DFT results

Calculations on Cu substituting for Mg in MgZn3O4 in P3m1 (1 in 4) with PBEsol yield a substitution energy of 5.1 eV.